Computed values

1. β-cadmium diphosphide [P4_32_12, tetragonal]: r2SCAN's bands fitted to HSE06's (with spin-orbit coupling) band gap of the bands used, in HSE06 with spin-orbit coupling 2.12 eV
2. zinc-blende CdS [F-43m], temperature: 900, bands: hse06, carriers: holes, doping: 19: r2SCAN's bands fitted to HSE06's (with spin-orbit coupling) band gap of the bands used, in HSE06 with spin-orbit coupling 2.12 eV
3. Cu2CdGeSe3S [Cm, monoclinic]: r2SCAN's bands fitted to HSE06's (with spin-orbit coupling) band gap of the bands used, in HSE06 with spin-orbit coupling 0.97 eV
4. Ag2SnSe2S [Cmc2_1, orthorhombic]: r2SCAN's bands fitted to HSE06's (with spin-orbit coupling) band gap of the bands used, in HSE06 with spin-orbit coupling 0.90 eV
5. Ba3W2O9 [R-3c, rhombohedral]: r2SCAN's bands fitted to HSE06's (with spin-orbit coupling) band gap of the bands used, in HSE06 with spin-orbit coupling 4.98 eV
6. ordered Cd0.5Zn0.5Te [I-42d, tetragonal]: r2SCAN's bands fitted to HSE06's (with spin-orbit coupling) band gap of the bands used, in HSE06 with spin-orbit coupling 1.72 eV
7. rucklidgeite (PbBi2Te4): r2SCAN's bands fitted to HSE06's (with spin-orbit coupling) band gap of the bands used, in HSE06 with spin-orbit coupling 0.19 eV
8. Mg2PN3 [Cmc2_1, orthorhombic]: r2SCAN's bands fitted to HSE06's (with spin-orbit coupling) band gap of the bands used, in HSE06 with spin-orbit coupling 5.09 eV
9. FeSbTe [P21/c]: r2SCAN's bands fitted to HSE06's (with spin-orbit coupling) band gap of the bands used, in HSE06 with spin-orbit coupling 0.72 eV
10. Zn2TeS [I-42d], temperature: 600, bands: hse06, carriers: holes, doping: 19: r2SCAN's bands fitted to HSE06's (with spin-orbit coupling) band gap of the bands used, in HSE06 with spin-orbit coupling 2.39 eV
11. Sr2Cu2ThSe5 [C2/m, monoclinic]: r2SCAN's bands fitted to HSE06's (with spin-orbit coupling) band gap of the bands used, in HSE06 with spin-orbit coupling 1.28 eV
12. NbI2Cl2 [Immm, orthorhombic]: r2SCAN's bands fitted to HSE06's (with spin-orbit coupling) band gap of the bands used, in HSE06 with spin-orbit coupling 1.77 eV
13. orthorhombic zinc silicon nitride [Pna2_1, orthorhombic]: r2SCAN's bands fitted to HSE06's (with spin-orbit coupling) band gap of the bands used, in HSE06 with spin-orbit coupling 4.85 eV
14. ZnInAsS [R3m, rhombohedral]: r2SCAN's bands fitted to HSE06's (with spin-orbit coupling) band gap of the bands used, in HSE06 with spin-orbit coupling 0.77 eV
15. chalcopyrite cadmium silicon arsenide [I-42d, tetragonal]: r2SCAN's bands fitted to HSE06's (with spin-orbit coupling) band gap of the bands used, in HSE06 with spin-orbit coupling 1.43 eV
16. 1T-zirconium(IV) sulfide, temperature: 600, bands: hse06, carriers: holes, doping: 19: r2SCAN's bands fitted to HSE06's (with spin-orbit coupling) band gap of the bands used, in HSE06 with spin-orbit coupling 1.66 eV
17. CdBe2Se3 [Fdd2, orthorhombic]: r2SCAN's bands fitted to HSE06's (with spin-orbit coupling) band gap of the bands used, in HSE06 with spin-orbit coupling 3.28 eV
18. CuCdGaS3 [Cc, monoclinic], temperature: 600, bands: hse06, carriers: holes, doping: 19: r2SCAN's bands fitted to HSE06's (with spin-orbit coupling) band gap of the bands used, in HSE06 with spin-orbit coupling 1.75 eV
19. SbPO4 (antimony(III) phosphate) [P2_1/m, monoclinic]: r2SCAN's bands fitted to HSE06's (with spin-orbit coupling) band gap of the bands used, in HSE06 with spin-orbit coupling 5.42 eV
20. Mg2ZnTe3 [Cc, monoclinic]: r2SCAN's bands fitted to HSE06's (with spin-orbit coupling) band gap of the bands used, in HSE06 with spin-orbit coupling 2.58 eV
21. NaZn(SO4)F [C2/c, monoclinic]: r2SCAN's bands fitted to HSE06's (with spin-orbit coupling) band gap of the bands used, in HSE06 with spin-orbit coupling 6.66 eV
22. chalcopyrite CuBSe2: r2SCAN's bands fitted to HSE06's (with spin-orbit coupling) band gap of the bands used, in HSE06 with spin-orbit coupling 2.35 eV
23. CuVO3 [P-1, triclinic], temperature: 600, bands: hse06, carriers: electrons, doping: 19: r2SCAN's bands fitted to HSE06's (with spin-orbit coupling) band gap of the bands used, in HSE06 with spin-orbit coupling 1.88 eV
24. Cu2Mg3(AsO4)4 [P1, triclinic]: r2SCAN's bands fitted to HSE06's (with spin-orbit coupling) band gap of the bands used, in HSE06 with spin-orbit coupling 1.99 eV
25. ZrI2 (zirconium diiodide) [R3m, rhombohedral]: r2SCAN's bands fitted to HSE06's (with spin-orbit coupling) band gap of the bands used, in HSE06 with spin-orbit coupling 0.78 eV
26. Ba2GeP2 [P21/c]: r2SCAN's bands fitted to HSE06's (with spin-orbit coupling) band gap of the bands used, in HSE06 with spin-orbit coupling 0.94 eV
27. AgZnGaTe3 [Cm]: r2SCAN's bands fitted to HSE06's (with spin-orbit coupling) band gap of the bands used, in HSE06 with spin-orbit coupling 0.78 eV
28. Ag2CdSiTe4 [I-42m]: r2SCAN's bands fitted to HSE06's (with spin-orbit coupling) band gap of the bands used, in HSE06 with spin-orbit coupling 0.86 eV
29. CuPt-ordered GaAs0.5P0.5 [R3m, rhombohedral]: r2SCAN's bands fitted to HSE06's (with spin-orbit coupling) band gap of the bands used, in HSE06 with spin-orbit coupling 1.86 eV
30. Li2HgSiTe4 [I-42m]: r2SCAN's bands fitted to HSE06's (with spin-orbit coupling) band gap of the bands used, in HSE06 with spin-orbit coupling 1.36 eV
31. Mg2ZnO3 [P-3m1, trigonal]: r2SCAN's bands fitted to HSE06's (with spin-orbit coupling) band gap of the bands used, in HSE06 with spin-orbit coupling 4.96 eV
32. orthorhombic silicon diarsenide [Pbam, orthorhombic]: r2SCAN's bands fitted to HSE06's (with spin-orbit coupling) band gap of the bands used, in HSE06 with spin-orbit coupling 1.48 eV